DFT results

AlB2N2P [No. 119] was studied in HSE06@PBE, where its calculated minimum direct band gap equals 2.175 eV.
Within GGA-PBEsol, NbVCS [No. 160] is found to have a ρ × λ (directional average) of 12.22 10⁻¹⁶ Ω m², an ab-plane ρ × λ of 9.535 10⁻¹⁶ Ω m², a c-axis resistivity scaling figure of merit (ρ_0λ) of 27.92 10⁻¹⁶ Ω m², a Voigt-Reuss-Hill Poisson ratio ν_VRH of 0.278, a longitudinal sound speed in the polycrystalline material of 7.417 km s⁻¹ and a polycrystalline transverse sound velocity of 4.116 km s⁻¹.
Pt4LuY3Sb4 [No. 215] was studied in GGA-PBEsol, where its formation energy from the elements equals -1.2 eV/atom.
Mo (molybdenum) was studied in SCAN, where its mean density of states in a window of roughly ±0.4 eV centred on E_F equals 0.581 states/eV per atom.